Simulation summary

| Formula | Case | Method | Remark | Result |
|---|---|---|---|---|
| Si$_{36}$O$_{75}$H$_{6}$ model of amorphous SiO$_{2}$ with a 1:6 OH-to-Si ratio | one HCl molecule, guest at the saddle point, in the migration bottleneck of one glass model, centred 0.51 Å from the nearest atom before gas insertion, tightest contact H to O 1.60 Å | r²SCAN+rVV10 | the glass is a bond-switching model; the top is approximate, as no saddle converged | guest harm. vib. freq. (highest, glass fixed) 2400 cm-1; harmonic vibrational frequency of the guest's 2nd highest mode with the glass atoms frozen 640 cm-1; 3rd highest harmonic frequency of the guest (host atoms fixed) 510 cm-1; ω$_{harm}$ of the guest (4th highest mode, fixed host) 220 cm-1; ω$_{harm}$ of the guest (5th highest mode, fixed host) 90 cm-1 |
| a-Ga$_{2}$O$_{3}$ | one He atom, at the transition state in the bottleneck of one simulation cell, within a ring of 5 Ga and 5 O, centered 1.43 Å from the nearest atom of the unperturbed glass, shortest contact He···O 2.12 Å | r²SCAN+rVV10 | a learned potential made the glass; bonds of the glass change | guest harm. vib. freq. (highest, glass fixed) 630 cm-1; harmonic vibrational frequency of the guest's 2nd highest mode with the glass atoms frozen 540 cm-1 |
| glassy SiO$_{2}$ of low density | one Kr atom, at the transition state in the bottleneck of one simulation cell, within a ring of 9 Si and 9 O, centered 2.58 Å from the nearest atom of the unperturbed glass, shortest contact Kr···O 2.88 Å | r²SCAN+rVV10 | the glass is a bond-switching model | guest harm. vib. freq. (highest, glass fixed) 130 cm-1; harmonic vibrational frequency of the guest's 2nd highest mode with the glass atoms frozen 40 cm-1 |
| amorphous SiOCN with 11% H (modelled as Si40O40N18C10H14) | one CH4 molecule, at one cell's bottleneck, in a ring of 7 Si, 2 N and 5 O atoms, centred 1.83 Å from the nearest atom of the undisturbed glass, closest contact H to O 1.96 Å, at the transition state | r²SCAN+rVV10 | the glass is a bond-switching model | ω$_{harm}$ of the guest (7th highest mode, fixed host) 1390 cm-1; ω$_{harm}$ of the guest (8th highest mode, fixed host) 1360 cm-1; ω$_{harm}$ of the guest (9th highest mode, fixed host) 1340 cm-1; ω$_{harm}$ of the guest (10th highest mode, fixed host) 680 cm-1; ω$_{harm}$ of the guest (11th highest mode, fixed host) 610 cm-1; ω$_{harm}$ of the guest (12th highest mode, fixed host) 440 cm-1 |
| amorphous Si4O5N2 | one N2 molecule, at one cell's bottleneck, in a ring of 7 Si, 3 N and 4 O atoms, centred 2.13 Å from the nearest atom of the undisturbed glass, closest contact N to O 2.53 Å, at the transition state | r²SCAN+rVV10 | a learned potential made the glass | guest harm. vib. freq. (highest, glass fixed) 2450 cm-1; harmonic vibrational frequency of the guest's 2nd highest mode with the glass atoms frozen 320 cm-1; 3rd highest harmonic frequency of the guest (host atoms fixed) 310 cm-1; ω$_{harm}$ of the guest (4th highest mode, fixed host) 220 cm-1; ω$_{harm}$ of the guest (5th highest mode, fixed host) 190 cm-1 |
| a-SiCN:H (21 at.% H, Si$_{46}$N$_{32}$C$_{26}$H$_{28}$) | one H2O molecule, static geometry at the minimum-energy site of one simulation cell, centre 2.02 Å from the closest atom of the guest-free glass, closest contact H···H = 1.67 Å | r²SCAN+rVV10 | the glass is a bond-switching model; bonds of the glass change; for the intact gas, which may also react with the glass | ω$_{harm}$ of the guest (7th highest mode, fixed host) 480 cm-1; ω$_{harm}$ of the guest (8th highest mode, fixed host) 240 cm-1; ω$_{harm}$ of the guest (9th highest mode, fixed host) 200 cm-1 |
| amorphous SiBCN with 8% H (modelled as Si28B24N54C8H10) | one CH4 molecule, at one cell's lowest site, centred 2.42 Å from the nearest atom of the undisturbed glass, closest contact H to H 2.20 Å, at rest | r²SCAN+rVV10 | the glass is a bond-switching model; for the intact gas, which may also react with the glass | guest harm. vib. freq. (highest, glass fixed) 3120 cm-1; harmonic vibrational frequency of the guest's 2nd highest mode with the glass atoms frozen 3110 cm-1; 3rd highest harmonic frequency of the guest (host atoms fixed) 3100 cm-1; ω$_{harm}$ of the guest (4th highest mode, fixed host) 2980 cm-1; ω$_{harm}$ of the guest (5th highest mode, fixed host) 1540 cm-1; ω$_{harm}$ of the guest (6th highest mode, fixed host) 1540 cm-1 |
| organosilicate glass (SiCOH) with one methyl group to each Si (modelled as Si22C22O33H66) | one CH4 molecule, at one cell's bottleneck, centred 1.67 Å from the nearest atom of the undisturbed glass, closest contact H to H 2.10 Å, at the transition state | r²SCAN+rVV10 | the glass is a bond-switching model | ω$_{harm}$ of the guest (13th highest mode, fixed host) 160 cm-1; ω$_{harm}$ of the guest (14th highest mode, fixed host) 120 cm-1 |
| phosphosilicate glass (P/Si molar ratio 0.125, simulated as Si$_{32}$P$_{4}$O$_{74}$) | one NO molecule, TS at one cell's bottleneck, 7 Si/2 P/9 O ring, center 1.5 Å from nearest undisplaced glass atom, min. contact N–O 2.16 Å | r²SCAN+rVV10 | the glass is a bond-switching model; the search can miss sites where the gas takes an electron or reacts | guest harm. vib. freq. (highest, glass fixed) 1870 cm-1; harmonic vibrational frequency of the guest's 2nd highest mode with the glass atoms frozen 320 cm-1; 3rd highest harmonic frequency of the guest (host atoms fixed) 270 cm-1; ω$_{harm}$ of the guest (4th highest mode, fixed host) 200 cm-1; ω$_{harm}$ of the guest (5th highest mode, fixed host) 160 cm-1 |
| borophosphosilicate glass (Si$_{28}$B$_{6}$P$_{4}$O$_{75}$, B:P:Si = 3:2:14) | one CO2 molecule, saddle point at one cell's bottleneck, ring of 8 Si + 1 B + 2 P + 11 O, center 1.85 Å from the closest atom of the pristine glass, closest contact d(C–O) = 2.52 Å | r²SCAN+rVV10 | the glass is a bond-switching model | ω$_{harm}$ of the guest (7th highest mode, fixed host) 130 cm-1; ω$_{harm}$ of the guest (8th highest mode, fixed host) 120 cm-1 |
| porous organosilicate glass (SiCOH) with two methyl groups to three Si (modelled as Si27C18O45H54) | one CH4 molecule, at one cell's lowest site, centred 2.9 Å from the nearest atom of the undisturbed glass, closest contacts H to H 2.53 Å and H to H 2.57 Å, at rest | r²SCAN+rVV10 | the glass is a bond-switching model | guest harm. vib. freq. (highest, glass fixed) 3130 cm-1; harmonic vibrational frequency of the guest's 2nd highest mode with the glass atoms frozen 3130 cm-1; 3rd highest harmonic frequency of the guest (host atoms fixed) 3120 cm-1; ω$_{harm}$ of the guest (4th highest mode, fixed host) 3000 cm-1; ω$_{harm}$ of the guest (5th highest mode, fixed host) 1550 cm-1; ω$_{harm}$ of the guest (6th highest mode, fixed host) 1550 cm-1 |
| a-GeS$_{2}$ | one H2 molecule, at the transition state in the bottleneck of one simulation cell, within a ring of 9 Ge and 9 S, centered 2.64 Å from the nearest atom of the unperturbed glass, shortest contact H···S 2.81 Å | r²SCAN+rVV10 | a learned potential made the glass; one of the path's saddles is unconfirmed, so the barrier may be too low | guest harm. vib. freq. (highest, glass fixed) 4410 cm-1; harmonic vibrational frequency of the guest's 2nd highest mode with the glass atoms frozen 490 cm-1; 3rd highest harmonic frequency of the guest (host atoms fixed) 180 cm-1 |
| hydrogenated amorphous silicon nitride (SiN:H) with 20% H (modelled as Si44N62H26) | one NO molecule, at one cell's bottleneck, in a ring of 9 Si and 9 N atoms, centred 1.69 Å from the nearest atom of the undisturbed glass, closest contact O to H 1.93 Å, at the transition state | r²SCAN+rVV10 | the glass is a bond-switching model; the search can miss sites where the gas takes an electron or reacts; for the intact gas, which may also react with the glass | guest harm. vib. freq. (highest, glass fixed) 1810 cm-1; harmonic vibrational frequency of the guest's 2nd highest mode with the glass atoms frozen 350 cm-1; 3rd highest harmonic frequency of the guest (host atoms fixed) 290 cm-1; ω$_{harm}$ of the guest (4th highest mode, fixed host) 240 cm-1; ω$_{harm}$ of the guest (5th highest mode, fixed host) 170 cm-1 |
| sp²-bonded a-BN | one Kr atom, at the transition state in the bottleneck of one simulation cell, within a ring of 9 B and 9 N, centered 2.07 Å from the nearest atom of the unperturbed glass, shortest contact Kr···N 2.60 Å | r²SCAN+rVV10 | the glass is a bond-switching model; bonds of the glass change | guest harm. vib. freq. (highest, glass fixed) 200 cm-1; harmonic vibrational frequency of the guest's 2nd highest mode with the glass atoms frozen 110 cm-1 |
| a-Ta$_{2}$O$_{5}$ | one He atom, at the transition state in the bottleneck of one simulation cell, within a ring of 5 Ta and 5 O, centered 1.84 Å from the nearest atom of the unperturbed glass, shortest contact He···O 2.37 Å | r²SCAN+rVV10 | a learned potential made the glass | guest harm. vib. freq. (highest, glass fixed) 420 cm-1; harmonic vibrational frequency of the guest's 2nd highest mode with the glass atoms frozen 320 cm-1 |
| SiCO glass without hydrogen (carbon content 9 at.%, represented by Si$_{42}$C$_{10}$O$_{64}$) | one CO2 molecule, at one cell's bottleneck, in a ring of 6 Si, 2 C and 4 O atoms, centred 1.61 Å from the nearest atom of the undisturbed glass, closest contact O to O 2.32 Å, at the transition state | r²SCAN+rVV10 | the glass is a bond-switching model; for the intact gas, which may also react with the glass | guest harm. vib. freq. (highest, glass fixed) 2390 cm-1; harmonic vibrational frequency of the guest's 2nd highest mode with the glass atoms frozen 1340 cm-1; 3rd highest harmonic frequency of the guest (host atoms fixed) 610 cm-1; ω$_{harm}$ of the guest (4th highest mode, fixed host) 580 cm-1; ω$_{harm}$ of the guest (5th highest mode, fixed host) 350 cm-1; ω$_{harm}$ of the guest (6th highest mode, fixed host) 320 cm-1 |